Calculated properties

Calculations on RaLaFe$_{2}$O$_{5}$ (P4/mmm, #123) with DFT-r2SCAN yield a magnetic moment per atom of 0.00 μB per atom.